Q: What does DFT-LDA give for a neutral S monovacancy (V_S) (site 3 of 3) in Cd6HgS3Te4 (R3m, no. 160) (42 atoms per supercell, pure elements as reference) (remark: doubtful: it includes the strain energy of another functional's geometry)?
A: The formation energy is 3.23 eV.